DFT results

ωB97X-D3(BJ) gives gaseous Cp⁺ (triplet, cation of: cyclopentadienyl radical) a distance between bonded carbon and hydrogen atoms of 1.082 Å and a C–C bond length of 1.419 Å.
ωB97X-D3(BJ) gives gaseous C6H6 (name: benzene) a distance between bonded carbon and hydrogen atoms of 1.085 Å and a C–C bond length of 1.390 Å.
ωB97X-D3(BJ) predicts that gaseous C2H5F (name: fluoroethane) has a distance between bonded carbon and hydrogen atoms of 1.093 Å, a C–C distance of 1.511 Å and a distance between bonded carbon and fluorine atoms of 1.395 Å.
ωB97X-D3(BJ) gives gaseous OSiMe3 (name: trimethylsiloxyl radical) a distance between bonded carbon and hydrogen atoms of 1.102 Å, a shortest Si–C bond distance of 1.865 Å, a longest bonded Si–C distance of 1.872 Å and a Si–O interatomic distance of 1.681 Å.
ωB97X-D3(BJ) predicts that gaseous CH2SH⁻ (singlet, anion of: sulfanylmethyl radical) has a distance between bonded carbon and hydrogen atoms of 1.095 Å, a C–S interatomic distance of 1.756 Å and a distance between bonded sulfur and hydrogen atoms of 1.381 Å.
r2SCAN predicts that a complex of added hydrogen and a trivalent carbon center (back-bonded to three Si) near the interface in structural model 3 of SiO2-covered polar-face 4H-SiC (0.9 Å into the 4H-SiC from interface 2, the C face, (000-1), of 4H-SiC against SiO2) (remark: one site in one model; this method missed its lab check) has a r(C-H) at charge 0 of 1.099 Å, a harmonic C–H stretching wavenumber in charge state 0 of 3010 cm-1, an anharmonic C-H stretch wavenumber, charge state 0 of 2891 cm-1, a harmonic C–²H stretching frequency, charge state 0 of 2210 cm-1 and an anharmonic C-D stretching frequency, charge state 0 of 2145 cm-1.
ωB97X-D3(BJ) gives gaseous C2HF⁻ (doublet, anion of: fluoroacetylene) (remark: the ion is at best metastable) a distance between bonded carbon and hydrogen atoms of 1.089 Å, a C–C distance of 1.296 Å and a distance between bonded carbon and fluorine atoms of 1.408 Å.
ωB97X-D3(BJ) gives gaseous tBuF (name: tert-butyl fluoride) a distance between bonded carbon and hydrogen atoms of 1.100 Å, a C–C bond length of 1.524 Å and a distance between bonded carbon and fluorine atoms of 1.416 Å.
ωB97X-D3(BJ) predicts that gaseous CF3C≡CH⁻ (doublet, anion of: 3,3,3-trifluoropropyne) (remark: the ion is at best metastable) has a distance between bonded carbon and hydrogen atoms of 1.095 Å, a length of the shortest C-C bond of 1.291 Å, a largest bonded C–C distance of 1.465 Å and a distance between bonded carbon and fluorine atoms of 1.374 Å.